## baddeleyite-type hafnium dioxide, complex of Lu replacing Hf and Y replacing Hf, charge -1, spin 1/2, about C1 symmetry, nucleus: Y with 7 O at 2.17 to 2.34 Å, part of the defect, 2.34 Å from the atom with the most spin
r²SCAN on HSE06 geometries results
remark: this charge is never the stable one
Voronoi atomic spin population ρ: -0.006 electrons

## hydroxylated α-cristobalite SiO2(101) with 4.9 single silanols per nm², reaction O-Co(iPr-amd)* + HCOOH → O-Co(O2CH)* + HiPr-amd (co-reactant's ligand exchange; following O-H* + Co(iPr-amd)2 → O-Co(iPr-amd)* + HiPr-amd; the grafted Co is bonded to one O and one OH of the surface; iPr-amd = N,N'-diisopropylacetamidinato), 1.63 nm² cell
r²SCAN+rVV10 results
remark: not checked against measurements; the reference surface isn't in its lowest form; the reference surface relaxed to a lower form
ΔE_ads before reaction (negative if bound): -0.75 eV
reaction energy with both reactants and products at infinite separation: 0.26 eV
energy of the separated products relative to the separated reactants, at the best site found: 0.04 eV
energy of the adsorbed products relative to the separated reactants, before desorption: -1.48 eV
desorption energy of the gaseous product: 1.74 eV